Simulation summary

Crystal; System; Method; Remark; Ga-Cl distance at the transition state (a bond that the reaction forms) [Å]; Scissile Cl–Cl bond length in the transition-state geometry [angstrom]
bare (110) surface of GaAs; "etch step *GaCl + Cl2(g) → *GaCl-Cl + Cl (on 1 As), where Cl is shared with Ga (Cl2 splitting its Cl-Cl bond; once the site has reacted with 1 Cl2), 1.35 nm² surface cell"; r²SCAN+rVV10; "the molecule first splits at other atoms; the saddle covers only a later part of the step"; 2.95; 3.27